First-principles data

1. Al5NP3Sb in No. 8: SevenNet-l3i5 (machine-learned potential) volume 19.6 Å³/atom
2. Sr2PtZn in No. 123: DFT-PBEsol resistivity times mean free path, ρλ (mean over directions) 14.03 10⁻¹⁶ Ω m², resistivity times mean free path, ρλ (in the basal plane) 14.02 10⁻¹⁶ Ω m², resistivity times mean free path, ρλ (along c) 14.05 10⁻¹⁶ Ω m², energy relative to the R3m structure 158.8 meV/atom, Poisson's ratio (Hill average) 0.277, longitudinal speed of sound in a polycrystal 3.173 km/s
3. Ti3Mo3Ge2Si in No. 189: MS-PBEl volume 15.4 Å³/atom
4. AuNiP in No. 129: WC calculated band gap 0.00 eV
5. SnGeSe4 in No. 65: r²SCAN+rVV10 density of states within about 0.2 eV of the Fermi level 0.274 states/eV per atom
6. Cs3ClI2 in No. 164: r²SCAN+D4 hole mass (harmonic mean over directions) 1.834 m_e
7. AlBN2 in No. 6, 5 GPa: HSE03 calculated band gap 2.41 eV
8. MgCu5 in P-62m: DFT-HSE06 calculated band gap 0.00 eV
9. NbNS in No. 14: DFT (LDA) density of states within about 0.4 eV of the Fermi level 0.346 states/eV per atom
10. Li2ClI in No. 122, +1.5% equibiaxial strain in (001): DFT (LDA) volume 24.9 Å³/atom
11. CsCuC2 in No. 123: rev-vdW-DF2 elastic constant C33 270.7 GPa, elastic constant C44 0.96 GPa, Poisson's ratio (Hill average) 0.304
12. SrPbF6 in No. 148: SevenNet-l3i5 (machine-learned potential) (remark: without LO-TO splitting) highest zone-center phonon 495 cm-1
13. In2AlGaSe6 in No. 1, 8 GPa: r²SCAN+D3(BJ)-ATM volume 23.0 Å³/atom
14. Al3InS6 in R3, on the lattice of Sc3InS6: DFT-PBEsol lowest optical phonon at the zone centre (negative if imaginary) 84.65 cm⁻¹
15. LaYNi4In2 in No. 187: DFT-r2SCAN volume 18.8 Å³/atom
16. TaPt2S2Se4 in No. 156: DFT-HSE06 calculated band gap 0.00 eV